Relaxed structures from a DFT study of the reaction O-H* + SiH3(NiPr2) → O-SiH3* + HNiPr2 (first ligand exchange) on hydroxylated monoclinic HfO2(-111), with 2.3 terminal OH and 2.3 bridging OH per nm²

They can include metastable forms and reference structures, such as a clean host or a free molecule. Learned potentials proposed many of the starting structures, and made any amorphous part.

A slab (C6H29Hf36NO78Si), relaxed in r2SCAN+rVV10 with the first 45 atoms held:
151
Lattice="11.8704 0 0 -4.9449 11.0328 0 0 0 30" pbc="T T F"
H 5.751 0.775 6.004
H 0.148 4.439 6
H 6.411 8.122 6.001
O 6.536 0.742 6.556
O 0.933 4.409 6.553
O 7.196 8.091 6.554
H 7.313 2.317 6.789
H 1.708 5.995 6.787
H -3.897 9.674 6.787
O 7.827 3.063 7.194
O 2.221 6.74 7.193
O -3.384 10.418 7.194
O 10.59 0.437 7.717
O 4.985 4.115 7.717
O -0.62 7.793 7.717
O 4.18 0.523 7.891
O -1.425 4.201 7.891
O 4.84 7.878 7.891
O 1.743 1.992 8.309
Hf 9.5 2.307 8.263
O 8.008 5.67 8.308
Hf 3.895 5.984 8.263
O 2.403 9.348 8.307
Hf -1.71 9.662 8.263
Hf 6.26 0.164 8.485
O 8.253 0.694 8.528
Hf 3.756 2.563 8.468
Hf 0.655 3.841 8.484
O 2.648 4.372 8.528
Hf -1.849 6.241 8.467
Hf 6.92 7.519 8.484
O -2.957 8.05 8.527
Hf 4.416 9.918 8.467
Hf 0.508 0.409 8.787
Hf 6.774 4.087 8.787
Hf 1.168 7.764 8.787
O 5.817 2.115 9.188
O 0.213 5.793 9.187
O 6.478 9.47 9.187
O -0.555 2.245 9.378
O 5.71 5.923 9.378
O 0.105 9.6 9.378
O 8.502 3.201 9.729
O 2.897 6.879 9.728
O -2.708 10.556 9.728
O 3.7 2.771 10.432
O -1.904 6.454 10.435
O 4.361 10.12 10.433
O 6.613 0.146 10.785
O 1.01 3.827 10.786
O 7.276 7.505 10.792
O 0.203 0.296 10.94
O 6.473 3.983 10.943
O 0.864 7.655 10.937
Hf 5.491 1.978 11.294
Hf -0.114 5.657 11.294
Hf 6.155 9.328 11.291
Hf -0.266 2.278 11.545
Hf 0.389 9.632 11.543
O 4.221 0.413 11.61
O -1.38 4.09 11.604
Hf 6.001 5.961 11.575
O 4.885 7.767 11.612
O 9.631 1.676 11.688
Hf 8.513 3.498 11.75
O 4.026 5.361 11.696
O -1.589 9.036 11.685
Hf 2.911 7.173 11.753
Hf -2.702 10.847 11.751
Hf 8.36 0.117 11.979
Hf 2.756 3.798 11.982
Hf -2.853 7.472 11.999
O 1.772 1.79 12.35
O 8.053 5.475 12.353
O 2.427 9.147 12.352
O 7.236 1.955 12.495
O 1.634 5.634 12.502
O -3.984 9.305 12.518
O 4.547 2.998 12.84
O -1.058 6.677 12.849
O 5.204 10.322 12.853
O -0.273 2.558 13.57
O 6.027 6.257 13.602
O 0.381 9.902 13.572
O 8.811 3.521 13.917
O 3.207 7.211 13.938
O -2.399 10.877 13.925
O 8.028 0 14.064
O 2.417 3.652 14.073
O -3.176 7.352 14.112
Hf 1.477 1.692 14.501
Hf 7.746 5.355 14.51
Hf 2.121 9.04 14.501
O 5.601 1.383 14.741
Hf 7.591 1.928 14.793
Hf 4.495 3.21 14.8
O 0.007 5.065 14.751
Hf 1.999 5.602 14.801
Hf -1.1 6.88 14.81
Hf -3.603 9.31 14.818
Hf 5.152 10.592 14.803
O 0.228 0.125 14.922
O 6.284 8.773 14.94
Hf -1.252 3.473 15.038
O 6.513 3.756 14.985
O 0.91 7.448 15.001
Hf -0.592 10.828 15.038
Hf 4.982 7.171 15.101
O 9.665 1.571 15.419
O 4.063 5.213 15.359
O -1.516 8.902 15.395
O 3.895 9.071 15.542
O 3.267 1.664 15.573
O -2.323 5.326 15.57
O 0.424 2.709 16.106
O 6.737 6.288 16.091
O 1.077 10.07 16.108
H 0.945 3.454 16.504
H 1.6 10.821 16.495
O 7.313 1.341 16.733
O 1.734 5.029 16.738
O -3.649 9.278 16.869
H 4.93 7.124 17.096
H 8.128 1.314 17.24
H -2.754 9.079 17.165
H 2.545 4.99 17.252
H 4.943 9.024 17.505
Si 6.361 6.472 17.694
H 7.197 8.632 17.986
H 6.543 10.838 18.054
H 7.72 6.114 18.227
H 5.499 5.489 18.414
H 9.826 0.186 18.529
C 5.298 9.119 18.529
N 6.473 8.175 18.613
C 5.732 10.565 18.734
H 3.288 9.325 19.221
H 3.871 7.662 19.255
H -2.816 7.489 19.366
C 4.156 8.701 19.435
H -3.014 9.25 19.489
H 6.053 10.776 19.756
C -3.279 8.292 19.94
C 7.081 8.118 20.005
H 7.151 5.979 20.39
H 4.402 8.821 20.493
H 6.673 8.984 20.53
H 5.602 6.729 20.796
C 6.681 6.876 20.79
H -2.869 8.269 20.951
H 7.01 6.997 21.823

A slab (C6H29Hf36NO78Si), relaxed in r2SCAN+rVV10 with the first 45 atoms held:
151
Lattice="11.8704 0 0 -4.9449 11.0328 0 0 0 30" pbc="T T F"
H 5.751 0.775 6.004
H 0.148 4.439 6
H 6.411 8.122 6.001
O 6.536 0.742 6.556
O 0.933 4.409 6.553
O 7.196 8.091 6.554
H 7.313 2.317 6.789
H 1.708 5.995 6.787
H -3.897 9.674 6.787
O 7.827 3.063 7.194
O 2.221 6.74 7.193
O -3.384 10.418 7.194
O 10.59 0.437 7.717
O 4.985 4.115 7.717
O -0.62 7.793 7.717
O 4.18 0.523 7.891
O -1.425 4.201 7.891
O 4.84 7.878 7.891
O 1.743 1.992 8.309
Hf 9.5 2.307 8.263
O 8.008 5.67 8.308
Hf 3.895 5.984 8.263
O 2.403 9.348 8.307
Hf -1.71 9.662 8.263
Hf 6.26 0.164 8.485
O 8.253 0.694 8.528
Hf 3.756 2.563 8.468
Hf 0.655 3.841 8.484
O 2.648 4.372 8.528
Hf -1.849 6.241 8.467
Hf 6.92 7.519 8.484
O -2.957 8.05 8.527
Hf 4.416 9.918 8.467
Hf 0.508 0.409 8.787
Hf 6.774 4.087 8.787
Hf 1.168 7.764 8.787
O 5.817 2.115 9.188
O 0.213 5.793 9.187
O 6.478 9.47 9.187
O -0.555 2.245 9.378
O 5.71 5.923 9.378
O 0.105 9.6 9.378
O 8.502 3.201 9.729
O 2.897 6.879 9.728
O -2.708 10.556 9.728
O 3.694 2.754 10.435
O -1.909 6.445 10.438
O 4.357 10.113 10.428
O 6.601 0.148 10.786
O 1.01 3.813 10.791
O 7.281 7.499 10.798
O 0.211 0.298 10.937
O 6.475 3.984 10.938
O 0.864 7.656 10.945
Hf 5.489 1.978 11.294
Hf -0.117 5.656 11.304
Hf 6.154 9.329 11.295
Hf -0.267 2.27 11.543
Hf 5.999 5.957 11.542
O -1.378 4.085 11.613
O 4.884 7.769 11.62
Hf 0.388 9.632 11.583
O 4.228 0.412 11.651
O 9.622 1.688 11.658
Hf 8.514 3.499 11.747
O 4.016 5.36 11.658
Hf 2.901 7.171 11.745
O -1.582 9.028 11.676
Hf -2.688 10.838 11.755
Hf 8.359 0.129 11.962
Hf 2.756 3.8 11.979
Hf -2.828 7.46 12.008
O 2.425 9.158 12.349
O 1.783 1.77 12.376
O 8.044 5.476 12.374
O 7.23 1.956 12.494
O 1.631 5.626 12.501
O -3.961 9.307 12.499
O 4.558 3.026 12.84
O 5.207 10.39 12.814
O -1.056 6.648 12.864
O -0.277 2.525 13.573
O 5.977 6.182 13.571
O 0.332 9.846 13.625
O 8.801 3.496 13.906
O 3.198 7.19 13.905
O -2.383 10.833 14.004
O 2.423 3.668 14.069
O -3.129 7.351 14.135
O 3.094 11.03 14.056
Hf 1.474 1.676 14.511
Hf 7.726 5.35 14.51
Hf 2.112 9.032 14.481
O 6.225 8.74 14.583
O 5.596 1.435 14.741
Hf 7.597 1.934 14.79
Hf 4.491 3.255 14.798
O -0.002 5.027 14.757
Hf 1.99 5.6 14.807
Hf -3.703 9.289 14.788
Hf 5.126 10.566 14.775
Hf -1.1 6.775 14.881
O 0.208 0.104 14.957
Hf -1.268 3.42 15.043
O 6.514 3.786 15.012
Hf 4.995 7.154 15.011
O 0.909 7.426 15.003
Hf -0.575 10.931 15.139
O 9.658 1.555 15.413
O 4.056 5.261 15.409
O 3.939 9.013 15.548
O 3.266 1.729 15.565
O 9.508 5.248 15.572
O -1.48 8.865 15.586
O 1.23 10.147 15.997
O 0.423 2.685 16.102
O 6.68 6.423 16.082
H 0.938 3.44 16.498
H 7.166 7.203 16.466
H 1.714 10.865 16.485
O 7.32 1.393 16.739
O 1.711 4.974 16.726
O 7.779 8.791 16.664
H -1.03 7.146 17.018
H -0.997 10.432 17.099
Si -1.004 8.733 17.239
H 8.117 1.365 17.275
H 2.496 4.939 17.278
H -3.447 8.871 17.424
H 0.391 8.726 17.713
H 2.278 0.462 18.107
H -2.668 6.757 18.222
N -2.198 8.749 18.526
H -4.102 10.683 18.744
H 7.134 7.938 19.006
C -3.098 11.029 18.996
C -2.621 7.432 19.082
H -0.318 10.862 19.125
C -2.23 9.878 19.5
H -0.624 6.764 19.599
C 7.846 7.47 19.686
H 1.762 0.767 19.765
H 7.514 6.448 19.874
C -0.85 10.367 19.939
C -1.606 6.862 20.066
H -0.233 9.542 20.296
H -1.92 5.876 20.413
H -2.716 9.479 20.393
H 7.816 7.999 20.641
H 3.985 0.057 20.75
H -1.507 7.506 20.944

A slab (C6H29Hf36NO78Si), relaxed in r2SCAN+rVV10 with the first 45 atoms held:
151
Lattice="11.8704 0 0 -4.9449 11.0328 0 0 0 30" pbc="T T F"
H 5.751 0.775 6.004
H 0.148 4.439 6
H 6.411 8.122 6.001
O 6.536 0.742 6.556
O 0.933 4.409 6.553
O 7.196 8.091 6.554
H 7.313 2.317 6.789
H 1.708 5.995 6.787
H -3.897 9.674 6.787
O 7.827 3.063 7.194
O 2.221 6.74 7.193
O -3.384 10.418 7.194
O 10.59 0.437 7.717
O 4.985 4.115 7.717
O -0.62 7.793 7.717
O 4.18 0.523 7.891
O -1.425 4.201 7.891
O 4.84 7.878 7.891
O 1.743 1.992 8.309
Hf 9.5 2.307 8.263
O 8.008 5.67 8.308
Hf 3.895 5.984 8.263
O 2.403 9.348 8.307
Hf -1.71 9.662 8.263
Hf 6.26 0.164 8.485
O 8.253 0.694 8.528
Hf 3.756 2.563 8.468
Hf 0.655 3.841 8.484
O 2.648 4.372 8.528
Hf -1.849 6.241 8.467
Hf 6.92 7.519 8.484
O -2.957 8.05 8.527
Hf 4.416 9.918 8.467
Hf 0.508 0.409 8.787
Hf 6.774 4.087 8.787
Hf 1.168 7.764 8.787
O 5.817 2.116 9.188
O 0.213 5.793 9.187
O 6.478 9.47 9.187
O -0.556 2.245 9.378
O 5.71 5.923 9.378
O 0.104 9.6 9.378
O 8.502 3.201 9.728
O 2.897 6.879 9.728
O -2.708 10.556 9.728
O 3.697 2.764 10.434
O -1.906 6.448 10.437
O 4.361 10.12 10.435
O 6.613 0.146 10.786
O 1.006 3.828 10.787
O 7.277 7.503 10.791
O 0.206 0.298 10.939
O 6.47 3.976 10.937
O 0.865 7.657 10.94
Hf 5.49 1.975 11.294
Hf -0.118 5.658 11.299
Hf 6.155 9.331 11.297
Hf -0.268 2.277 11.543
Hf 5.998 5.954 11.544
O 4.224 0.413 11.619
O -1.382 4.09 11.616
O 4.887 7.769 11.618
Hf 0.392 9.633 11.56
O 9.626 1.678 11.675
O 4.019 5.361 11.673
Hf 2.906 7.175 11.75
O -1.583 9.036 11.687
Hf 8.51 3.491 11.75
Hf -2.697 10.849 11.753
Hf 8.361 0.116 11.984
Hf 2.754 3.8 11.98
Hf -2.846 7.471 11.997
O 1.77 1.794 12.354
O 8.034 5.467 12.356
O 2.434 9.15 12.355
O 7.232 1.945 12.503
O 1.628 5.635 12.504
O -3.968 9.307 12.509
O 4.552 3.01 12.841
O 5.214 10.358 12.847
O -1.057 6.673 12.859
O -0.278 2.54 13.573
O 5.98 6.208 13.577
O 0.391 9.904 13.59
O 8.797 3.504 13.91
O 3.201 7.203 13.92
O -2.402 10.893 13.937
O 2.423 3.674 14.071
O -3.194 7.323 14.095
O 3.093 11.015 14.084
Hf 1.47 1.688 14.507
Hf 7.732 5.348 14.503
Hf 2.129 9.038 14.507
O 5.593 1.396 14.758
Hf 7.589 1.921 14.803
Hf 4.496 3.226 14.801
O -0.002 5.065 14.773
Hf 1.988 5.609 14.8
Hf -1.117 6.877 14.831
O 6.265 8.746 14.751
Hf -3.605 9.281 14.812
Hf 5.162 10.564 14.81
O 0.245 0.098 14.999
Hf -1.266 3.459 15.034
O 6.509 3.77 15.012
Hf 5.009 7.15 15.035
O 0.908 7.45 15.018
Hf -0.608 10.84 15.068
O -1.53 8.898 15.339
O 9.666 1.566 15.415
O 4.06 5.252 15.413
O 3.258 1.712 15.554
O -2.358 5.3 15.551
O 3.928 9.018 15.574
O 0.416 2.71 16.105
O 6.688 6.393 16.105
O 1.111 10.072 16.099
H 0.935 3.457 16.5
H 7.206 7.136 16.503
H 1.621 10.828 16.499
O 7.316 1.332 16.738
O 1.731 5.024 16.745
O -3.868 8.741 16.749
H -1.466 10.781 17.13
H 2.555 4.953 17.236
H 8.121 1.286 17.261
H -1.854 7 17.345
H -3.106 8.76 17.343
H -0.206 6.236 17.355
H 0.032 8.644 17.515
C -0.946 6.811 17.926
C -0.329 8.118 18.404
Si -1.227 10.66 18.606
H -1.252 6.158 18.748
H 5.036 0.273 18.837
H 1.608 7.251 18.753
N -1.345 9.002 19.017
H 2.64 0.407 19.251
C 0.882 7.861 19.295
H 8.004 8.001 19.372
H 1.363 8.798 19.582
H -3.824 9.633 20.038
H 0.607 7.318 20.203
C -3.488 8.606 20.197
C -1.967 8.539 20.275
H -1.685 7.488 20.382
H 7.936 8.246 21.126
C -1.44 9.287 21.5
H -1.739 10.338 21.469
H -0.352 9.242 21.551
H -1.847 8.86 22.419

A slab (H14Hf36O78Si), relaxed in r2SCAN+rVV10 with the first 45 atoms held:
129
Lattice="11.8704 0 0 -4.9449 11.0328 0 0 0 30" pbc="T T F"
H 5.751 0.775 6.004
H 0.148 4.439 6
H 6.411 8.122 6.001
O 6.536 0.742 6.556
O 0.933 4.409 6.553
O 7.196 8.091 6.554
H 7.313 2.317 6.789
H 1.708 5.995 6.787
H -3.897 9.674 6.787
O 7.827 3.063 7.194
O 2.221 6.74 7.193
O -3.384 10.418 7.194
O 10.59 0.437 7.717
O 4.985 4.115 7.717
O -0.62 7.793 7.717
O 4.18 0.523 7.891
O -1.425 4.201 7.891
O 4.84 7.878 7.891
O 1.743 1.992 8.309
Hf 9.5 2.307 8.263
O 8.008 5.67 8.308
Hf 3.895 5.984 8.263
O 2.403 9.348 8.307
Hf -1.71 9.662 8.263
Hf 6.26 0.164 8.485
O 8.253 0.694 8.528
Hf 3.756 2.563 8.468
Hf 0.655 3.841 8.484
O 2.648 4.372 8.528
Hf -1.849 6.241 8.467
Hf 6.92 7.519 8.484
O -2.957 8.05 8.527
Hf 4.416 9.918 8.467
Hf 0.508 0.409 8.787
Hf 6.774 4.087 8.787
Hf 1.168 7.764 8.787
O 5.817 2.115 9.188
O 0.213 5.793 9.187
O 6.478 9.47 9.187
O -0.555 2.245 9.378
O 5.71 5.923 9.378
O 0.105 9.6 9.378
O 8.502 3.201 9.729
O 2.897 6.879 9.728
O -2.708 10.556 9.728
O 3.702 2.769 10.434
O -1.906 6.453 10.435
O 4.36 10.123 10.437
O 6.617 0.147 10.79
O 1.009 3.828 10.783
O 7.274 7.506 10.794
O 0.205 0.299 10.941
O 6.473 3.977 10.94
O 0.863 7.655 10.939
Hf 5.495 1.976 11.297
Hf -0.116 5.655 11.295
Hf 6.146 9.337 11.306
Hf -0.267 2.279 11.544
Hf 5.999 5.956 11.547
Hf 0.393 9.634 11.547
O 4.224 0.414 11.607
O -1.384 4.092 11.602
O 4.885 7.765 11.619
O 9.63 1.678 11.686
Hf 8.513 3.491 11.75
O 4.023 5.36 11.676
O -1.585 9.037 11.684
Hf -2.697 10.854 11.748
Hf 2.904 7.171 11.751
Hf 8.368 0.112 11.999
Hf 2.757 3.8 11.982
Hf -2.85 7.474 11.993
O 1.774 1.799 12.347
O 8.04 5.471 12.356
O 2.428 9.146 12.359
O 7.239 1.947 12.509
O 1.628 5.628 12.501
O -3.971 9.31 12.513
O 4.552 3.005 12.848
O -1.065 6.676 12.853
O 5.2 10.338 12.863
O -0.267 2.574 13.567
O 5.995 6.211 13.582
O 0.386 9.908 13.576
O 8.806 3.529 13.919
O 3.199 7.191 13.914
O -2.393 10.892 13.916
O 2.433 3.667 14.08
O -3.198 7.334 14.106
O 3.087 11.011 14.099
Hf 1.478 1.698 14.497
Hf 7.747 5.348 14.501
Hf 2.126 9.032 14.51
O 5.598 1.393 14.751
Hf 7.593 1.926 14.808
Hf 4.498 3.214 14.811
O -0.005 5.072 14.757
Hf 1.986 5.603 14.811
Hf -1.112 6.888 14.816
O 6.268 8.741 14.777
Hf -3.597 9.309 14.781
O 0.237 0.121 14.903
Hf 5.148 10.566 14.852
Hf -1.255 3.47 15.039
O 6.512 3.772 15.005
Hf 4.998 7.149 15.026
O 0.903 7.449 15
Hf -0.594 10.825 15.046
O 9.666 1.578 15.399
O 4.066 5.249 15.411
O -1.546 8.906 15.354
O 3.265 1.669 15.571
O -2.346 5.337 15.579
O 3.907 8.988 15.564
O 0.421 2.704 16.097
O 6.679 6.366 16.121
O 1.077 10.063 16.102
H 0.937 3.448 16.507
H 1.595 10.809 16.507
H 7.206 7.018 16.605
O 7.316 1.328 16.733
O 1.71 5.004 16.734
O -3.858 9.211 16.795
H 5.707 10.382 17.074
H 8.105 1.283 17.279
H 2.498 4.968 17.283
Si 7.01 10.011 17.769
H 0.635 0.263 18.257
H 6.566 9.161 18.903

A slab (H14Hf36O78Si), relaxed in r2SCAN+rVV10 with the first 45 atoms held:
129
Lattice="11.8704 0 0 -4.9449 11.0328 0 0 0 30" pbc="T T F"
H 5.751 0.775 6.004
H 0.148 4.439 6
H 6.411 8.122 6.001
O 6.536 0.742 6.556
O 0.933 4.409 6.553
O 7.196 8.091 6.554
H 7.313 2.317 6.789
H 1.708 5.995 6.787
H -3.897 9.674 6.787
O 7.827 3.063 7.194
O 2.221 6.74 7.193
O -3.384 10.418 7.194
O 10.59 0.437 7.717
O 4.985 4.115 7.717
O -0.62 7.793 7.717
O 4.18 0.523 7.891
O -1.425 4.201 7.891
O 4.84 7.878 7.891
O 1.743 1.992 8.309
Hf 9.5 2.307 8.263
O 8.008 5.67 8.308
Hf 3.895 5.984 8.263
O 2.403 9.348 8.307
Hf -1.71 9.662 8.263
Hf 6.26 0.164 8.485
O 8.253 0.694 8.528
Hf 3.756 2.563 8.468
Hf 0.655 3.841 8.484
O 2.648 4.372 8.528
Hf -1.849 6.241 8.467
Hf 6.92 7.519 8.484
O -2.957 8.05 8.527
Hf 4.416 9.918 8.467
Hf 0.508 0.409 8.787
Hf 6.774 4.087 8.787
Hf 1.168 7.764 8.787
O 5.817 2.115 9.188
O 0.213 5.793 9.187
O 6.478 9.47 9.187
O -0.555 2.245 9.378
O 5.71 5.923 9.378
O 0.105 9.6 9.378
O 8.502 3.201 9.729
O 2.897 6.879 9.728
O -2.708 10.556 9.728
O 3.703 2.772 10.433
O -1.906 6.457 10.435
O 4.362 10.126 10.436
O 6.618 0.146 10.79
O 1.009 3.83 10.782
O 7.276 7.507 10.793
O 0.205 0.298 10.943
O 6.473 3.978 10.941
O 0.863 7.656 10.939
Hf 5.494 1.976 11.297
Hf -0.116 5.657 11.294
Hf 6.148 9.335 11.304
Hf -0.266 2.281 11.543
Hf 5.998 5.958 11.548
Hf 0.393 9.635 11.548
O 4.223 0.414 11.601
O -1.385 4.092 11.594
O 4.884 7.764 11.608
O 9.633 1.676 11.694
Hf 8.514 3.491 11.749
O 4.024 5.36 11.682
O -1.586 9.037 11.686
Hf -2.698 10.853 11.749
Hf 2.905 7.172 11.752
Hf 8.368 0.109 11.997
Hf 2.757 3.801 11.98
Hf -2.851 7.476 11.996
O 1.775 1.801 12.344
O 8.038 5.472 12.354
O 2.428 9.145 12.358
O 7.24 1.948 12.506
O 1.628 5.631 12.502
O -3.974 9.308 12.519
O 4.55 3.001 12.846
O -1.067 6.673 12.854
O 5.194 10.315 12.866
O -0.26 2.593 13.563
O 6 6.239 13.584
O 0.388 9.914 13.577
O 8.813 3.532 13.915
O 3.207 7.192 13.916
O -2.381 10.896 13.914
O 2.436 3.671 14.078
O -3.196 7.341 14.111
O 3.087 11.015 14.097
Hf 1.481 1.701 14.491
Hf 7.752 5.349 14.494
Hf 2.129 9.035 14.51
O 0.232 0.129 14.845
O 5.6 1.395 14.753
Hf 7.595 1.929 14.802
Hf 4.499 3.214 14.809
O -0.003 5.076 14.766
Hf 1.989 5.606 14.811
Hf -1.11 6.892 14.817
Hf -3.588 9.322 14.79
Hf 5.149 10.574 14.849
O 6.281 8.747 14.853
Hf -1.251 3.473 15.038
O 6.512 3.772 14.982
Hf 4.999 7.148 15.043
O 0.907 7.451 14.998
Hf -0.591 10.828 15.05
O 9.669 1.581 15.393
O 4.068 5.251 15.414
O -1.539 8.907 15.355
O 3.267 1.672 15.57
O -2.346 5.339 15.58
O 3.906 8.994 15.563
O 0.422 2.698 16.097
O 6.676 6.317 16.117
O 1.084 10.065 16.104
H 0.94 3.441 16.507
H 1.601 10.811 16.507
O 7.322 1.34 16.731
O 1.714 5.002 16.734
H 7.197 6.911 16.671
O -3.804 9.318 16.812
H 5.774 10.543 17.05
H 8.112 1.298 17.275
H 2.504 4.963 17.279
Si 6.788 9.641 17.729
H 6.008 8.41 18.053
H 7.139 10.353 18.978

A slab (H14Hf36O78Si), relaxed in r2SCAN+rVV10 with the first 45 atoms held:
129
Lattice="11.8704 0 0 -4.9449 11.0328 0 0 0 30" pbc="T T F"
H 5.751 0.775 6.004
H 0.148 4.439 6
H 6.411 8.122 6.001
O 6.536 0.742 6.556
O 0.933 4.409 6.553
O 7.196 8.091 6.554
H 7.313 2.317 6.789
H 1.708 5.995 6.787
H -3.897 9.674 6.787
O 7.827 3.063 7.194
O 2.221 6.74 7.193
O -3.384 10.418 7.194
O 10.59 0.437 7.717
O 4.985 4.115 7.717
O -0.62 7.793 7.717
O 4.18 0.523 7.891
O -1.425 4.201 7.891
O 4.84 7.878 7.891
O 1.743 1.992 8.309
Hf 9.5 2.307 8.263
O 8.008 5.67 8.308
Hf 3.895 5.984 8.263
O 2.403 9.348 8.307
Hf -1.71 9.662 8.263
Hf 6.26 0.164 8.485
O 8.253 0.694 8.528
Hf 3.756 2.563 8.468
Hf 0.655 3.841 8.484
O 2.648 4.372 8.528
Hf -1.849 6.241 8.467
Hf 6.92 7.519 8.484
O -2.957 8.05 8.527
Hf 4.416 9.918 8.467
Hf 0.508 0.409 8.787
Hf 6.774 4.087 8.787
Hf 1.168 7.764 8.787
O 5.817 2.115 9.188
O 0.213 5.793 9.187
O 6.478 9.47 9.187
O -0.555 2.245 9.378
O 5.71 5.923 9.378
O 0.105 9.6 9.378
O 8.502 3.201 9.729
O 2.897 6.879 9.728
O -2.708 10.556 9.728
O 3.706 2.776 10.433
O -1.904 6.463 10.436
O 4.363 10.132 10.435
O 6.62 0.146 10.792
O 1.011 3.832 10.781
O 7.278 7.507 10.791
O 0.204 0.299 10.945
O 6.474 3.979 10.94
O 0.863 7.657 10.939
Hf 5.496 1.976 11.296
Hf -0.117 5.659 11.295
Hf 6.149 9.335 11.304
Hf -0.263 2.283 11.542
Hf 6 5.961 11.541
O 4.223 0.416 11.599
O -1.388 4.093 11.585
O 4.881 7.764 11.592
Hf 0.393 9.636 11.551
O 9.635 1.674 11.706
Hf 8.514 3.491 11.748
O 4.027 5.362 11.687
O -1.584 9.039 11.691
Hf 2.904 7.173 11.751
Hf -2.698 10.852 11.751
Hf 8.368 0.107 12
Hf 2.758 3.804 11.98
Hf -2.852 7.478 12
O 1.779 1.804 12.342
O 8.041 5.474 12.351
O 2.427 9.145 12.361
O 7.239 1.949 12.509
O 1.627 5.631 12.502
O -3.973 9.306 12.517
O 4.558 3.005 12.847
O -1.069 6.67 12.858
O 5.181 10.287 12.87
O -0.25 2.623 13.554
O 6.017 6.272 13.572
O 0.392 9.924 13.579
O 8.802 3.539 13.914
O 3.213 7.188 13.916
O -2.375 10.899 13.915
O 2.446 3.678 14.079
O -3.198 7.34 14.121
O 3.088 11.018 14.101
Hf 1.481 1.705 14.485
Hf 7.761 5.364 14.489
Hf 2.132 9.038 14.511
O 0.214 0.145 14.765
O 5.602 1.4 14.759
Hf 7.597 1.932 14.804
Hf 4.5 3.211 14.808
O 0.005 5.078 14.775
Hf 1.991 5.608 14.819
Hf -1.108 6.89 14.821
Hf -3.581 9.334 14.803
O 6.306 8.745 14.906
Hf 5.153 10.577 14.852
Hf -1.25 3.478 15.034
O 6.518 3.781 15.026
Hf 5.002 7.158 15.033
O 0.913 7.452 14.998
Hf -0.592 10.827 15.057
O -1.524 8.898 15.342
O 9.67 1.587 15.384
O 4.077 5.255 15.437
O 3.269 1.678 15.568
O -2.34 5.327 15.575
O 3.908 8.995 15.561
O 0.418 2.69 16.095
O 6.643 6.306 16.13
O 1.088 10.068 16.107
H 0.937 3.429 16.51
H 1.606 10.812 16.511
O 7.33 1.351 16.738
O 1.716 4.996 16.74
H 6.417 5.608 16.754
O -3.698 9.615 16.793
H 5.762 10.569 17.031
H 8.127 1.295 17.271
H 2.504 4.957 17.286
Si 6.921 9.898 17.757
H 6.317 8.659 18.311
H -4.622 10.845 18.848

A slab (H14Hf36O78Si), relaxed in r2SCAN+rVV10 with the first 45 atoms held:
129
Lattice="11.8704 0 0 -4.9449 11.0328 0 0 0 30" pbc="T T F"
H 5.751 0.775 6.004
H 0.148 4.439 6
H 6.411 8.122 6.001
O 6.536 0.742 6.556
O 0.933 4.409 6.553
O 7.196 8.091 6.554
H 7.313 2.317 6.789
H 1.708 5.995 6.787
H -3.897 9.674 6.787
O 7.827 3.063 7.194
O 2.221 6.74 7.193
O -3.384 10.418 7.194
O 10.59 0.437 7.717
O 4.985 4.115 7.717
O -0.62 7.793 7.717
O 4.18 0.523 7.891
O -1.425 4.201 7.891
O 4.84 7.878 7.891
O 1.743 1.992 8.309
Hf 9.5 2.307 8.263
O 8.008 5.67 8.308
Hf 3.895 5.984 8.263
O 2.403 9.348 8.307
Hf -1.71 9.662 8.263
Hf 6.26 0.164 8.485
O 8.253 0.694 8.528
Hf 3.756 2.563 8.468
Hf 0.655 3.841 8.484
O 2.648 4.372 8.528
Hf -1.849 6.241 8.467
Hf 6.92 7.519 8.484
O -2.957 8.05 8.527
Hf 4.416 9.918 8.467
Hf 0.508 0.409 8.787
Hf 6.774 4.087 8.787
Hf 1.168 7.764 8.787
O 5.817 2.116 9.188
O 0.213 5.793 9.187
O 6.478 9.47 9.187
O -0.556 2.245 9.378
O 5.71 5.923 9.378
O 0.104 9.6 9.378
O 8.502 3.201 9.728
O 2.897 6.879 9.728
O -2.708 10.556 9.728
O 3.698 2.765 10.43
O -1.909 6.452 10.437
O 4.362 10.123 10.434
O 6.61 0.143 10.788
O 1.008 3.824 10.783
O 7.283 7.506 10.798
O 0.208 0.294 10.943
O 6.475 3.983 10.938
O 0.863 7.66 10.944
Hf 5.493 1.977 11.291
Hf -0.118 5.656 11.299
Hf 6.151 9.33 11.292
Hf -0.267 2.274 11.54
Hf 6 5.962 11.545
O 4.221 0.417 11.621
O -1.382 4.082 11.602
O 4.885 7.77 11.602
Hf 0.391 9.636 11.58
O 9.628 1.67 11.677
Hf 8.513 3.486 11.749
O 4.025 5.367 11.678
O -1.588 9.035 11.701
Hf 2.902 7.179 11.75
Hf -2.691 10.85 11.752
Hf 8.355 0.114 11.984
Hf 2.757 3.808 11.969
Hf -2.832 7.461 12.013
O 1.78 1.792 12.353
O 8.036 5.469 12.368
O 2.433 9.152 12.361
O 7.231 1.944 12.493
O 1.631 5.638 12.494
O -3.977 9.304 12.522
O 4.56 3.022 12.831
O -1.067 6.641 12.858
O 5.202 10.33 12.859
O -0.274 2.534 13.565
O 5.997 6.26 13.582
O 0.387 9.915 13.6
O 8.806 3.485 13.896
O 3.209 7.2 13.915
O -2.399 10.884 13.962
O 2.435 3.689 14.053
O -3.153 7.342 14.138
O 3.087 11.031 14.086
Hf 1.477 1.701 14.501
Hf 7.749 5.351 14.498
Hf 2.093 9.039 14.513
O 0.014 5.023 14.75
O 5.608 1.449 14.757
Hf 7.596 1.937 14.808
Hf 4.504 3.265 14.787
Hf 2.001 5.603 14.808
O 6.265 8.771 14.845
Hf -3.68 9.324 14.761
Hf 5.122 10.58 14.817
Hf -1.085 6.767 14.867
O 0.216 0.119 14.955
Hf -1.263 3.42 15.045
O 6.519 3.801 14.988
Hf 4.991 7.15 15.044
O 0.919 7.415 15.018
Hf -0.596 10.951 15.107
O -1.369 8.883 15.321
O 9.667 1.558 15.426
O 4.074 5.275 15.421
O 3.271 1.767 15.528
O 9.52 5.222 15.548
O 3.911 9.017 15.562
O 0.43 2.694 16.096
O 6.7 6.382 16.11
O 1.114 10.091 16.09
H 0.944 3.446 16.499
H 1.625 10.808 16.541
H 7.24 7.041 16.578
O 7.317 1.391 16.742
O 1.721 4.972 16.72
O -3.455 8.91 16.732
H -1.534 7.262 16.918
H -1.498 10.525 16.854
Si -1.834 8.842 16.961
H 8.092 1.378 17.31
H 2.488 4.941 17.296
H -1.297 8.947 18.339
